Calculated properties

AgAlHg2Te4 (space group Pc, no. 7), temperature: 300 / r²SCAN+rVV10 / lattice thermal conductivity along c at 300 K by the Boltzmann equation in r2SCAN: 0.41 W/(m K)
LiTaW3Si8N16 (space group R3m) / HSE06 / calculated band gap: 2.40 eV
CsCuO (space group P21/c) / r²SCAN+U / bulk modulus: 26 GPa
GaIn4Ir2Rh (space group P-4n2, no. 118) / GGA-PBEsol / density: 11.78 g/cm³ / energy above competing phases: 83 meV/atom / states at Fermi level: 0.12 per eV per atom